At the transition-state theory on PBE0-D3(BJ) level, the gas-phase reaction Pt(MeCp)Me3 + SiH4 → Pt(MeCp)HMe2 + SiH3Me (remark: not checked against measurements; oxidative addition wasn't searched) shows a log10 of the rate per molecule in s⁻¹ under 100 Pa of the co-reactant (200 °C) of -14.8, a log10 of the rate per molecule in s⁻¹ under 100 Pa of the co-reactant (300 °C) of -11.8 and a log10 of the rate per molecule in s⁻¹ under 100 Pa of the co-reactant (400 °C) of -9.8.

At the CCSD(T)//ωB97X-D3(BJ) level, the electron-induced heterolytic cleavage C2H5Br → CH3CHBr⁺ + H⁻ in the gas phase (parent molecule: bromoethane) (remark: not checked against measurements) shows a thermochemical threshold energy at 0 K of 11.25 eV.

At the rev-vdW-DF2//r²SCAN+rVV10 level, the reaction O(surface) + 2 HCl(g) → 2 Cl(surface) + H2O(g) on initially clean, siloxane-terminated α-quartz SiO2(0001) with 7.0 O/nm² replaced by Cl (2 Cl per O) (surface unit cell of 1.44 nm²) (remark: not checked against measurements; a rebuilt layer, which a real surface needn't reach) shows a mean reaction energy (from zero up to this coverage) of 0.07 eV and a mean reaction energy (from 4.9 per nm² up to this coverage) of 0.49 eV.

At the scalar-relativistic MP2 level, an isolated neutral Ga–Ge atom pair (lowest state found, E(AB) − E(A) − E(B)) (remark: not checked against measurements) shows an interaction energy (2.2 Å apart) of -2.092 eV.

According to LAK on r²SCAN geometries, an H atom (of a hydroxyl; nearest O at 0.966 and 2.09 Å; its O has In at 2.10 Å (which has 6 O), In at 2.17 Å (5 O)) at interstitial H (charge -1; as a hydroxyl; nearest metals In at 2.4 Å, In at 2.5 Å, In at 2.6 Å, Ga at 2.8 Å and In at 3.1 Å) in amorphous indium gallium oxide with an atomic In:Ga ratio of 2:1 (remark: such values missed their lab check, which had only other elements; a learned potential made the glass; the structure isn't a minimum in HSE06; it may ionize in a larger cell; metals trap two of the electrons, and in HSE06 such forms are almost never as stable as charge +1) has a quadrupole coupling C_Q of ²H of 0.297 MHz and a field-gradient asymmetry η of 0.07.

At the r²SCAN+rVV10 level, the reaction Hf-N-H* + WF6 → Hf-N-WF5* + HF (next cycle's ligand exchange; following N-H* + HfCl4 → N-HfCl3* + HCl and then N-HfCl3* + NH3 → N-HfCl2(NH2)* + HCl and then N-HfCl2(NH2)* + NH3 → N-HfCl(NH2)2* + HCl and then N-HfCl(NH2)2* + NH3 → N-Hf(NH2)3* + HCl; the grafted Hf is bonded to one N and two NH2 of the surface) on β-Si3N4(0001) terminated with 6.0 NH2 and 6.0 NH groups per nm² (surface cell area 1.50 nm²) (remark: this method missed its lab check on barriers; other bonds change too) shows an activation barrier (from an intermediate) of 0.98 eV, a transition-state energy (relative to the separated reactants) of -1.58 eV and a reverse barrier (from an intermediate) of 0.89 eV.

According to r²SCAN, a Ga atom (bonded to 5 O; 2.99 Å from the defect) at interstitial H (charge -1; as a hydroxyl; nearest metals Ga at 2.2 Å, Ga at 2.7 Å, Ga at 3.0 Å, Ga at 3.2 Å and Ga at 3.3 Å) in amorphous Ga2O3 (remark: such values missed their lab check; a learned potential made the glass; metals trap two of the electrons, and in HSE06 such forms are almost never as stable as charge +1; includes a lasting rearrangement of the glass) has a quadrupole coupling C_Q of ⁷¹Ga of -20.4 MHz and a field-gradient asymmetry η of 0.28.

According to PBE0-D3(BJ)//ωB97X-D3(BJ), gaseous SiH2(OMe2) (name: (dimethyl ether)dihydridosilicon) (remark: not checked against measurements) has a vertical ionization energy of 7.51 eV, an adiabatic ionization energy of 6.76 eV, an adiabatic electron affinity (the anion is in loosely held pieces) of 0.60 eV and an anion vertical detachment energy (the anion is in loosely held pieces) of 1.45 eV.

According to HISS, an AsGaIn≡As• centre near the interface of Al2O3 on As-terminated In0.5Ga0.5As(001) (1.4 Å into the In0.5Ga0.5As from interface 2, the lower As-terminated (001) face of In0.5Ga0.5As against Al2O3, total charge 0, reaction: among the atoms of As• + H2O, a step that breaks O-H and forms As-H) (remark: one path at one site in one model; not checked against measurements) has an energy of the final state relative to the neutral dangling bond alone and H2O in the gas of -0.93 eV.

According to ωB97M-V//r²SCAN+rVV10, aniline adsorbed on amorphous Si2N2O with 1.7 NH2, 3.4 OH and 3.4 NH per nm² (1.18 nm² cell) (remark: not checked against measurements; one patch of a glass that a learned potential made; the slab has a lower form) has a molecular adsorption energy (negative if bound) of -0.84 eV.

According to LAK on r²SCAN geometries, an In atom (bonded to 5 O; 3.94 Å from the defect) at an O vacancy holding one H (charge -1; as H on metal; the missing O was bonded to 2 In, 1 Ga and 1 Zn; nearest metals In at 1.3 Å, In at 2.1 Å, Ga at 2.3 Å, Zn at 2.7 Å and Ga at 3.4 Å) in amorphous InGaZnO4 (cooled at 3 K/ps) (remark: such values missed their lab check, which had only other elements; a learned potential made the glass; metals trap two of the electrons, and in HSE06 such forms are almost never as stable as charge +1) has a quadrupole coupling C_Q of ¹¹⁵In of 165 MHz.

At the DFT-LDA level, KTaO3 crystallized in a perovskite lattice ((001) film, biaxial ε∥ = +2%, SG Amm2, pc axes a ≤ b) (remark: not checked against measurements; the cell is polar, so this may be a frozen ferroelectric's response; the soft mode is very sensitive to the pseudopotentials) shows an ionic polarization from formal charges of 18.1 μC/cm².

At the HSE level, the O-site N dopant in amorphous InGaZnO (In/Ga/Zn = 3/2/1) (on a host O site, original nearest neighbours Ga (1.98 Å), Ga (2.11 Å), In (2.12 Å) and In (2.19 Å)) (remark: a learned potential made the glass; not checked against measurements, and a related check on crystals missed; one site in one model) shows a transition level above valence band (+1/-1) of 1.33 eV.

According to LAK on r²SCAN geometries, an O atom (bonded to 3 In and 1 Ga; 2.90 Å from the defect) at interstitial H (charge -1; as H on metal; nearest metals In at 1.9 Å, In at 2.2 Å, In at 2.5 Å, In at 2.6 Å and Zn at 3.2 Å) in amorphous indium gallium zinc oxide with an atomic ratio of In:Ga:Zn = 4:1:1 (remark: such values missed their lab check; a learned potential made the glass; usually not the lowest form at this charge; includes a lasting rearrangement of the glass) has a quadrupole coupling C_Q of ¹⁷O of -3.04 MHz.

According to r²SCAN+rVV10, a supported Cu_6 cluster on bare ZrN(100) (without surface reaction) (remark: this method missed its lab check; the flat form isn't level) has an energy of the heaped or upright form less the flat-lying form of -0.42 eV.

According to ωB97M-V/SMD//B3LYP-D4, Sn–O bond cleavage by H3PO4 in the tin silicate cluster model Sn(OH)3-OSi(OH)3 in aqueous solution (3 extra explicit H2O, [etchant] = 1 M, incoming ligand coordinates to the metal first) (remark: this method missed its lab check; the change with temperature is unreliable; the vibrations don't confirm a saddle; the metal has fewer neighbors than in many solids, so may react far more easily than its film; the metal may hold too few waters; ωB97M-V's barriers on metals are below measured ones; forms with a further bridge, which can be much lower, were left out) has a Gibbs energy barrier at 80 °C (largest rise from the reactants or any minimum reached first) of 50.0 kJ/mol, a log10 of the Eyring rate per bond in s⁻¹ (80 °C, 1 mol/L of etchant) of 5.5, a Gibbs energy barrier at 160 °C (largest rise from the reactants or any minimum reached first) of 49.4 kJ/mol and a log10 of the Eyring rate per bond in s⁻¹ (160 °C, 1 mol/L of etchant) of 7.0.